Simulation summary

Crystal, Case, Functional, Remark, Local s spin magnetization inside the PAW sphere [electrons], p-electron spin moment of the atom within its PAW sphere [electrons], d spin density integrated over the atom's PAW sphere [electrons]
amorphous InGaZnO4, "In atom (neighbours O at 2.04, 2.13, 2.19, 2.20 and 2.24 Å; nearest metal Ga at 3.13 Å; 2.39 Å from the defect) at an O vacancy (charge +1; the missing O was bonded to 1 In, 1 Ga and 2 Zn; nearest metals Ga at 1.9 Å, Zn at 2.3 Å, In at 2.4 Å, Zn at 2.4 Å and In at 3.6 Å)", HSE06 on r2SCAN geometries, a learned potential made the glass; it may ionize in a larger cell; this form is never the stable one in HSE06, 0.006, 0.004, 0.003